Computed values

With r2SCAN+rVV10, we obtain for the (111) surface of La2Te2S [Pnma, No. 62] a surface energy per unit area of 0.76 J/m^2.
Calculations on the (30-31) surface of HoCo4Ni [P-6m2, No. 187] with r2SCAN yield a surface energy per unit area of 2.09 J/m^2.
Calculations on the (114) surface of Pt7CdGe2 [I4/mmm, No. 139] with r2SCAN yield a surface energy per unit area of 1.38 J/m^2.
Calculations on the (10-1) surface of Mg2NbN3 [C2/c, No. 15] with r2SCAN yield a surface energy per unit area of 1.08 J/m^2.
With r2SCAN, we obtain for the (100) surface of Zn17RhW18N36 [C2/m, No. 12] a surface energy per unit area of 2.35 J/m^2.
With r2SCAN+rVV10, we obtain for the (011) surface of europium [Cmme, No. 67] a surface energy per unit area of 0.60 J/m^2.
With r2SCAN, we obtain for the (101) surface of BaMg9Ag2 [I4_1/amd, No. 141] a surface energy per unit area of 0.80 J/m^2.
Calculations on the (203) surface of CuAl5 [P4/mmm, No. 123] with r2SCAN+rVV10 yield a surface energy per unit area of 1.22 J/m^2.
Calculations on the (12-32) surface of Fe7PdSe16 [R-3, No. 148] with r2SCAN yield a surface energy per unit area of 0.57 J/m^2.
With r2SCAN, we obtain for the (111) surface of TaNbV2Ni2 [Amm2, No. 38] (spin-restricted) a surface energy per unit area of 2.88 J/m^2.
Calculations on the (211) surface of V2WO6 [P4_2/mnm, No. 136] with r2SCAN yield a surface energy per unit area of 1.16 J/m^2.
Calculations on the (201) surface of Mg2Te3O8 [C2/c, No. 15] with r2SCAN yield a surface energy per unit area of 0.49 J/m^2.